{"formula": "Ge(100)-(2×1), with one Br on each dimer atom", "case": "etch step Br2(g) → Br (on a further Ge) + Br (on the site's neighbour Ge and the site's own Ge), with the surface's Ge-Ge (the named bond) parted (the first reaction of Br2 near the Ge-Ge back bond of (*Ge)2(*GeBr)GeBr), 1.28 nm² cell", "xc": "r²SCAN+rVV10", "scissile Br–Br bond length in the transition-state geometry [Å]": 2.59}